Calculated properties

Crystal; Case; Functional; Remark; Minimum harmonic wavenumber among the band's modes [cm^-1]; Highest harmonic frequency in the band [cm^-1]; Harmonic frequency (E ⊥ surface) [cm^-1]; Harmonic wavenumber for an electric field parallel to the surface [cm^-1]
a-SiO2 surface at a coverage of 4.1 OH/nm²; "band of the N-C stretch of CH2 bonded to C and N (mixed with the N-C stretch of CH3 bonded to N; 2 modes per cell) at the reacting site after the step O-H* + O-Hf(NEtMe)3* → (O)2Hf(NEtMe)2* + HNEtMe (earlier: Hf(NEtMe)4 binds at O-H and loses NEtMe as HNEtMe), 1.5 nm² cell"; r2SCAN+rVV10; "such values missed their lab check in r2SCAN+rVV10; one small patch, and a learned potential made the glass; the product may have lower forms"; 1163; 1181; 1180; 1169